{"compound": "short-circuited LaNiO₃(001)/wurtzite GaN(0001)/LaNiO₃(001) capacitor with LaO-terminated electrodes", "system": "thickness 8 cation planes, cubic perovskite LaNiO₃ lattice-matched to the film, single-domain", "method": "r2SCAN+rVV10", "remark": "this method missed its lab check; an electrode reconstructed; an interface reacted; includes any change in the interface's bonding", "change in electron barrier height on polarisation reversal (pointing away from the electrode minus towards it) [eV]": 0.92, "effective screening length λ_eff [Å]": 0.032}
{"compound": "a shorted capacitor of wurtzite Al0.67Sc0.33N (0001) between Pt(111) electrodes", "system": "8 cation planes thick, ordered alloy with zigzag chains of the rarer cation, fcc Pt strained to fit the film, single domain, with 1/3 F added for each outermost cation at its top interface, at the top electrode", "method": "PBEsol with a finer k-mesh on r2SCAN+rVV10 geometries", "remark": "the same calculation in r2SCAN+rVV10 missed its lab check; an interface reacted; includes any change in the interface's bonding", "change in electron barrier height on polarisation reversal (pointing away from the electrode minus towards it) [eV]": 1.03}
{"compound": "hexagonal wurtzite Al₀.₈₆B₀.₁₄N(0001) slab between the N-terminated (111) surfaces of two VN electrodes shorted together", "system": "rock-salt VN contacts strained to fit a film 8 cation layers thick, ordered alloy with the less common cation in zigzag chains, single polarization domain", "method": "PBEsol with a finer k-mesh on r2SCAN+rVV10 geometries", "remark": "the same calculation in r2SCAN+rVV10 missed its lab check; an electrode reconstructed; an interface reacted; sensitive to spin; includes any change in the interface's bonding", "change in electron barrier height on polarisation reversal (pointing away from the electrode minus towards it) [eV]": 0.19}
{"compound": "a shorted capacitor of polar (Pca21) Hf0.5Zr0.5O2 (001) between O-ended RuO2(100) electrodes", "system": "8 cation planes thick, ordered alloy, rutile RuO2 strained to fit the film, abrupt single-domain model, polarization counted from cubic fluorite, with 1 O added for each outermost cation at its top interface, at the bottom electrode", "method": "PBEsol on r2SCAN+rVV10 geometries", "remark": "the same calculation in r2SCAN+rVV10 missed its lab check; carriers spilled into the film in r2SCAN+rVV10, so barriers and fields reflect a pinned band edge, not the interface; sensitive to spin; includes any change in the interface's bonding", "change in electron barrier height on polarisation reversal (pointing away from the electrode minus towards it) [eV]": 1.42}
{"compound": "hexagonal wurtzite Ga₀.₆₇Sc₀.₃₃N(0001) slab between the Ti-terminated (111) surfaces of two TiC electrodes shorted together", "system": "rock-salt TiC contacts strained to fit a film 8 cation layers thick, ordered alloy with the less common cation in zigzag chains, single polarization domain", "method": "LDA on r2SCAN+rVV10 geometries", "remark": "the same calculation in r2SCAN+rVV10 missed its lab check; the electrode is strained by up to 6.3%; an interface reacted; rough, as the potential in the film isn't linear; includes any change in the interface's bonding", "change in electron barrier height on polarisation reversal (pointing away from the electrode minus towards it) [eV]": 0.42}
{"compound": "hexagonal wurtzite Al₀.₆₇Sc₀.₃₃N(0001) slab between the Ti-terminated (111) surfaces of two TiN electrodes shorted together", "system": "8 cation planes thick, ordered alloy with zigzag chains of the rarer cation, rock-salt TiN strained to fit the film, abrupt single-domain model, with Pt in place of the metal of the electrode's first plane at its top interface, at the top electrode", "method": "r2SCAN+rVV10", "remark": "this method missed its lab check; the electrode is strained by up to 5.6%; an electrode reconstructed; includes any change in the interface's bonding", "change in electron barrier height on polarisation reversal (pointing away from the electrode minus towards it) [eV]": -0.64, "effective screening length λ_eff [Å]": -0.025}
{"compound": "short-circuited Mo(110)/ZrO₂(001)/Mo(110) capacitor with a polar Pca2_1 film", "system": "8 cation planes thick, bcc Mo strained to fit the film, abrupt single-domain model, polarization counted from cubic fluorite, with 1/2 O removed for each outermost cation at its top interface, at the top electrode", "method": "RPBE on r2SCAN+rVV10 geometries", "remark": "the same calculation in r2SCAN+rVV10 missed its lab check; includes any change in the interface's bonding", "change in electron barrier height on polarisation reversal (pointing away from the electrode minus towards it) [eV]": 0.27}
{"compound": "Rh(001)/P4mm-PbTiO₃(001)/Rh(001) junction in short circuit", "system": "16 cation planes thick, ending in TiO2 below and PbO above, fcc Rh strained to fit the film, abrupt single-domain model, at the top electrode", "method": "LDA on r2SCAN+rVV10 geometries", "remark": "the same calculation in r2SCAN+rVV10 missed its lab check; carriers spilled into the film in r2SCAN+rVV10, so barriers and fields reflect a pinned band edge, not the interface; includes any change in the interface's bonding", "change in electron barrier height on polarisation reversal (pointing away from the electrode minus towards it) [eV]": 0.06}
{"compound": "a shorted capacitor of polar (Pca21) Hf0.5Zr0.5O2 (001) between Ti-ended TiN(111) electrodes", "system": "8 cation planes thick, ordered alloy, rock-salt TiN strained to fit the film, abrupt single-domain model, polarization counted from cubic fluorite, with Nb in place of the metal of the electrode's first plane at its top interface, at the bottom electrode", "method": "RPBE on r2SCAN+rVV10 geometries", "remark": "the same calculation in r2SCAN+rVV10 missed its lab check; includes any change in the interface's bonding", "change in electron barrier height on polarisation reversal (pointing away from the electrode minus towards it) [eV]": 0.55}
{"compound": "Rh(111)/Pca2_1-Hf₀.₅Zr₀.₅O₂(111)/Rh(111) junction in short circuit", "system": "6 cation planes thick, ordered alloy, fcc Rh strained to fit the film, abrupt single-domain model, polarization counted from cubic fluorite, with 1/2 O added and 1/2 H added for each outermost cation at its top interface, at the top electrode", "method": "LDA on r2SCAN+rVV10 geometries", "remark": "the same calculation in r2SCAN+rVV10 missed its lab check; includes any change in the interface's bonding", "change in electron barrier height on polarisation reversal (pointing away from the electrode minus towards it) [eV]": -0.23}
{"compound": "hexagonal wurtzite Zn₀.₆₇Mg₀.₃₃O(0001) slab between the Si-terminated (111) surfaces of two NiSi₂ electrodes shorted together", "system": "8 cation planes, ordered alloy with zigzag minority-cation chains, fluorite NiSi₂ in-plane strained to the film, abrupt interfaces and one domain", "method": "LDA on r2SCAN+rVV10 geometries", "remark": "the same calculation in r2SCAN+rVV10 missed its lab check; carriers spilled into the film in r2SCAN+rVV10, so barriers and fields reflect a pinned band edge, not the interface; includes any change in the interface's bonding", "change in electron barrier height on polarisation reversal (pointing away from the electrode minus towards it) [eV]": 0.02}
{"compound": "a shorted capacitor of polar (Pca21) Hf0.5Zr0.5O2 (001) between Mo(110) electrodes", "system": "8 cation planes thick, ordered alloy, bcc Mo strained to fit the film, abrupt single-domain model, polarization counted from cubic fluorite, with 1/2 O added and 1/2 H added for each outermost cation at its top interface, at the top electrode", "method": "PBEsol with a finer k-mesh on r2SCAN+rVV10 geometries", "remark": "the same calculation in r2SCAN+rVV10 missed its lab check; includes any change in the interface's bonding", "change in electron barrier height on polarisation reversal (pointing away from the electrode minus towards it) [eV]": 0.18}
{"compound": "shorted Hf₀.₅Zr₀.₅O₂ FeCAP (Pca21 phase, (001) orientation) with CoSi₂(110) on both sides", "system": "ordered alloy slab spanning 8 cation planes, fluorite-phase CoSi₂ constrained to the film's in-plane lattice, one domain, abrupt interfaces, polarization defined against cubic fluorite", "method": "RPBE on r2SCAN+rVV10 geometries", "remark": "the same calculation in r2SCAN+rVV10 missed its lab check; includes any change in the interface's bonding", "change in electron barrier height on polarisation reversal (pointing away from the electrode minus towards it) [eV]": -0.42}
{"compound": "Ir(111)/Pca2_1-Hf₀.₅Zr₀.₅O₂(111)/Ir(111) junction in short circuit", "system": "6 cation planes thick, ordered alloy, fcc Ir strained to fit the film, abrupt single-domain model, polarization counted from cubic fluorite, with 1/2 N added for each outermost cation at its top interface, at the bottom electrode", "method": "TASK on r2SCAN+rVV10 geometries", "remark": "the same calculation in r2SCAN+rVV10 missed its lab check; includes any change in the interface's bonding", "change in electron barrier height on polarisation reversal (pointing away from the electrode minus towards it) [eV]": -0.18}
{"compound": "hexagonal wurtzite Al₀.₈₆Sc₀.₁₄N(0001) slab between the Ta-terminated (111) surfaces of two TaN electrodes shorted together", "system": "film thickness 8 cation planes, less abundant cation ordered in zigzag chains, rock-salt-structured TaN strained in-plane to match the film, atomically sharp interfaces, single-domain state", "method": "PBEsol on r2SCAN+rVV10 geometries", "remark": "the same calculation in r2SCAN+rVV10 missed its lab check; an electrode reconstructed; includes any change in the interface's bonding", "change in electron barrier height on polarisation reversal (pointing away from the electrode minus towards it) [eV]": -0.17}
{"compound": "ferroelectric Pca2_1 Hf₀.₅Zr₀.₅O₂(001) film sandwiched between Ta-terminated TaN(111) electrodes under short-circuit conditions", "system": "8 cation planes thick, ordered alloy, rock-salt TaN strained to fit the film, abrupt single-domain model, polarization counted from cubic fluorite, with 1/2 O removed and 1/2 F added for each outermost cation at its top interface, at the bottom electrode", "method": "LDA on r2SCAN+rVV10 geometries", "remark": "the same calculation in r2SCAN+rVV10 missed its lab check; an electrode reconstructed; includes any change in the interface's bonding", "change in electron barrier height on polarisation reversal (pointing away from the electrode minus towards it) [eV]": -0.83}
{"compound": "a shorted capacitor of tetragonal (P4mm) PbTiO3 (001) between Au(001) electrodes", "system": "17 cation planes thick, ending in PbO, fcc Au strained to fit the film, abrupt single-domain model", "method": "PBEsol with a finer k-mesh on r2SCAN+rVV10 geometries", "remark": "the same calculation in r2SCAN+rVV10 missed its lab check; the electrode is strained by up to 5.7%; includes any change in the interface's bonding", "change in electron barrier height on polarisation reversal (pointing away from the electrode minus towards it) [eV]": 1.06}
{"compound": "t-PbZr₀.₅Ti₀.₅O₃(001) (space group P4mm) between Ni-terminated NiAl(001) electrodes in short circuit", "system": "17 cation planes thick, ending in (Zr,Ti)O2, ordered alloy, CsCl-type NiAl strained to fit the film, abrupt single-domain model", "method": "r2SCAN+rVV10", "remark": "this method missed its lab check; carriers spilled into the film in r2SCAN+rVV10, so barriers and fields reflect a pinned band edge, not the interface; includes any change in the interface's bonding", "change in electron barrier height on polarisation reversal (pointing away from the electrode minus towards it) [eV]": 1.41, "effective screening length λ_eff [Å]": 0.088}
{"compound": "a shorted capacitor of polar (Pca21) HfO2 (111) between Ru(0001) electrodes", "system": "6 cation planes thick, hcp Ru strained to fit the film, abrupt single-domain model, polarization counted from cubic fluorite, with 1/2 F added for each outermost cation at its top interface, at the bottom electrode", "method": "PBEsol on r2SCAN+rVV10 geometries", "remark": "the same calculation in r2SCAN+rVV10 missed its lab check; includes any change in the interface's bonding", "change in electron barrier height on polarisation reversal (pointing away from the electrode minus towards it) [eV]": -0.16}
{"compound": "a shorted capacitor of polar (Pca21) Hf0.5Zr0.5O2 (111) between Pt(111) electrodes", "system": "6 cation planes thick, ordered alloy, fcc Pt strained to fit the film, abrupt single-domain model, polarization counted from cubic fluorite, with Y in place of all the outermost cations and 1/2 O removed for each outermost cation at its top interface, at the top electrode", "method": "RPBE on r2SCAN+rVV10 geometries", "remark": "the same calculation in r2SCAN+rVV10 missed its lab check; an electrode reconstructed; includes any change in the interface's bonding", "change in electron barrier height on polarisation reversal (pointing away from the electrode minus towards it) [eV]": 0.61}
{"compound": "Mo(110)/wz-Al₀.₆₇Sc₀.₃₃N(0001)/Mo(110) heterostructure under short-circuit conditions", "system": "8 cation planes thick, ordered alloy with zigzag chains of the rarer cation, bcc Mo strained to fit the film, single domain, with Mg in place of all the outermost cations at its top interface, at the bottom electrode", "method": "PBEsol with a finer k-mesh on r2SCAN+rVV10 geometries", "remark": "the same calculation in r2SCAN+rVV10 missed its lab check; an interface reacted; includes any change in the interface's bonding", "change in electron barrier height on polarisation reversal (pointing away from the electrode minus towards it) [eV]": -0.46}
{"compound": "ferroelectric Pca2_1 ZrO₂(001) film sandwiched between V-terminated VN(111) electrodes under short-circuit conditions", "system": "monodomain film of 8 cation layers, rocksalt VN electrodes strained to the film lattice, sharp interfaces, P relative to cubic fluorite", "method": "r2SCAN+rVV10", "remark": "this method missed its lab check; the electrode is strained by up to 5.0%; includes any change in the interface's bonding", "change in electron barrier height on polarisation reversal (pointing away from the electrode minus towards it) [eV]": -0.37, "effective screening length λ_eff [Å]": -0.028}
{"compound": "a shorted capacitor of polar (Pca21) HfO2 (001) between W(110) electrodes", "system": "8 cation planes thick, bcc W strained to fit the film, abrupt single-domain model, polarization counted from cubic fluorite, with 1 O added for each outermost cation at its top interface, at the bottom electrode", "method": "r2SCAN+rVV10", "remark": "this method missed its lab check; includes any change in the interface's bonding", "change in electron barrier height on polarisation reversal (pointing away from the electrode minus towards it) [eV]": -0.56, "effective screening length λ_eff [Å]": -0.044}
{"compound": "Ag(111)/wz-Ga₀.₆₇Sc₀.₃₃N(0001)/Ag(111) heterostructure under short-circuit conditions", "system": "8 cation layers thick, ordered alloy with minority cations in zigzag chains, fcc Ag strained to match the film, abrupt interfaces, single domain", "method": "RPBE on r2SCAN+rVV10 geometries", "remark": "the same calculation in r2SCAN+rVV10 missed its lab check; includes any change in the interface's bonding", "change in electron barrier height on polarisation reversal (pointing away from the electrode minus towards it) [eV]": 0.74}